Computed values

WTa3O6 (R3, #146) | MGGAC | density of states within about 0.4 eV of the Fermi energy: 0.521 states/eV per atom